With r²SCAN, we obtain for MgY6Ru5 (C2/m) a lattice parameter a of 8.462 Å, a lattice parameter b of 14.53 Å and a c-axis lattice parameter of 4.877 Å.
Calculations on a (100)-oriented RbCl3 surface (P-1) (5.5 Å thick) with DFT-LDA yield an IP of 7.03 eV.
Calculations on an Y dopant on a Ti site in anatase titania (substituted fraction x = 1/18) with GGA-PBEsol (remark: doubtful: the cell isn't fully relaxed) yield a net μ_spin per cell of 0.698 μ_B and a highest spin moment of any atom of 0.084 μ_B.
With GGA-PBEsol, we obtain for VCr8 (I4/mmm) a mean density of states in a window of roughly ±0.4 eV centred on E_F of 0.649 states/eV per atom.
With GGA-PBEsol, we obtain for Cu2Si (P4/nmm) a mean density of states in a window of roughly ±0.4 eV centred on E_F of 0.319 states/eV per atom.
With GGA-PBEsol, we obtain for a (100)-oriented Li2MnTeO6 surface (C2) (7.1 Å thick) a surface energy of 1.21 J/m^2.
Calculations on a Hf dopant on a Zr site in ZrNbN2 (P63mc) (with 25% hafnium) with HSE yield a mean density of states in a window of roughly ±0.4 eV centred on E_F of 0.309 states/eV per atom.
Calculations on the (11-20) surface of SrHgPb (P63mc) (10.0 Å film) with mBEEF (remark: doubtful: it includes the strain energy of another functional's geometry) yield a surface energy of 0.61 J/m^2.
Calculations on a (100)-oriented MoRuAl4 surface (Cmmm) (6.8 Å thick) with vdW-DF-C09 yield an E_vac − E_F of 4.30 eV.
With HSE, we obtain for the (10-10) surface of Mg5Bi (R32) (9.6 Å film) a mean density of states in a window of roughly ±0.2 eV centred on E_F of 0.406 states/eV per atom.
Calculations on a (010)-oriented TiCoNi4Al4 surface (Cm) (8.1 Å thick) with r²SCAN+rVV10 yield a calculated energy gap of 0.00 eV.
With HSE, we obtain for a (100)-oriented ZrAg5 surface (C2/m) (13.1 Å thick) (remark: doubtful: it includes the strain energy of another functional's geometry) a surface energy of 1.08 J/m^2.
Calculations on a neutral P interstitial in InGaAl2P4 (I-4) (32-atom cell) with r²SCAN yield a calculated largest spacing between adjacent energy levels near the Fermi level of 0.610 eV and a calculated electronic gap between occupied and empty levels of 0.000 eV.
With N12, we obtain for an Y dopant on a La site in LaRu2AlO6 (Pmn21) (substituted fraction x = 1/4) (remark: doubtful: it includes the strain energy of another functional's geometry) a substitution energy of -0.05 eV.
With HSEsol, we obtain for a (100)-oriented Al2BP2As surface (I-4m2) (9.1 Å thick) a calculated direct gap E_g,dir of 1.160 eV.
With mBEEF, we obtain for a (10-10)-oriented NiAs-type niobium(II) sulfide surface (P63/mmc) (14.1 Å thick) a mean density of states in a window of roughly ±0.2 eV centred on E_F of 0.599 states/eV per atom.
With HSE, we obtain for TlInF3 (C2/m) (remark: doubtful: it includes the strain energy of another functional's geometry) an enthalpy of formation of -2.14 eV atom⁻¹.
Calculations on a (010)-oriented La3Al2Sn2 surface (Immm) (6.8 Å thick) with r²SCAN yield an average nearest-neighbor distance ⟨d_NN⟩ of 2.923 Å, a geometric slab thickness excluding atomic radii of 4.584 Å and a minimum interatomic distance of 2.542 Å.
Calculations on Hf3Si2 (P4/mbm) with vdW-DF2 yield a mean density of states in a window of roughly ±0.4 eV centred on E_F of 0.696 states/eV per atom.
With HSE06+D3(BJ), we obtain for Mg4TeSeCl4 (C2/m) (remark: doubtful: it includes the strain energy of another functional's geometry) a formation energy referenced to the P-3m1 phases of Mg2TeCl2 and Mg2SeCl2 of 14.57 meV/atom.
Calculations on Ag2HgSnS3Te (Cm) with SevenNet-l3i5+D3(BJ) (machine-learned potential) (remark: without LO-TO splitting) yield a top zone-centre optical mode of 320 cm⁻¹.
Calculations on a (010)-oriented GaAlNSb surface (Cc) (11.2 Å thick) with HSE yield an electron affinity χ of 3.62 eV.
Calculations on In substituting for Al in V2Rh9Al (P4/mmm) (1 in 4) with r²SCAN yield a mean density of states in a window of roughly ±0.4 eV centred on E_F of 0.763 states/eV per atom.
Calculations on a Pb dopant on a Sn site in SnGe2Si9 (Cm) (substituted fraction x = 1/4) with HSE (remark: doubtful: it includes the strain energy of another functional's geometry) yield a substitution energy of 0.74 eV.
With rMS-RPBEl, we obtain for Sn substituting for Te in PtTe (R-3m) (1 in 14) a mean density of states in a window of roughly ±0.4 eV centred on E_F of 0.438 states/eV per atom.
With r²SCAN, we obtain for a (110)-oriented MoRu2Si surface (P4/mmm) (6.0 Å thick) an E_vac − E_F of 4.70 eV.
With GGA-PBEsol, we obtain for a (010)-oriented InSb2Se surface (P-1) (7.0 Å thick) an IP of 4.48 eV.
As measured, Al0.40In0.60N (alloy, P63mc) has an optical gap of 2.3 eV (film, 298 K, apparent gap, high residual carrier concentration, optical transmittance). Calculations on a neutral vacancy on the In sublattice (site 2 of 2) in In3Al2N5 (Imm2) (simulation box of 30 atoms) with HSE12 yield a calculated largest spacing between adjacent energy levels near the Fermi level of 1.596 eV, a calculated electronic gap between occupied and empty levels of 1.596 eV, a net μ_spin per cell of 3 μ_B and a highest spin moment of any atom of 0.754 μ_B.
With GGA-PBEsol, we obtain for Pt substituting for Pd in TaPd2 (Immm) (1 in 18) a mean density of states in a window of roughly ±0.4 eV centred on E_F of 0.580 states/eV per atom.
Calculations on a Hf dopant on an Y site in Y4SiSb2 (I-42d) (substituted fraction x = 1/16) with HSE yield a mean density of states in a window of roughly ±0.4 eV centred on E_F of 0.682 states/eV per atom.
With r²SCAN, we obtain for a Nb dopant on a Sc site (8-fold site) in Sc5Si3 (P63/mcm) (substituted fraction x = 1/30) a substitution energy of 0.50 eV.
Calculations on Co2Pt5Ni3 (C2/m) with EAM (force field) yield a Voigt–Reuss–Hill shear modulus of 59.99 GPa, an E_Hill of 165.1 GPa, a ν_H of 0.376, a polycrystalline longitudinal sound velocity of 4.266 km s⁻¹, a shear sound speed (polycrystalline) of 1.903 km s⁻¹ and a Debye temperature (elastic) of 273.8 K.